Computed values

LDA run on CaRhFeAsP (space group #5) (remark: doubtful: it includes the strain energy of another functional's geometry) finished: E_mix (ref. CaRhFeP2 and CaRhFeAs2, both I-4m2) = -3.917 meV/atom
LDA run on Ca2Rh2Fe2AsP3 (space group #5) (remark: doubtful: it includes the strain energy of another functional's geometry) finished: E_mix (ref. CaRhFeP2 and CaRhFeAs2, both I-4m2) = 3.863 meV/atom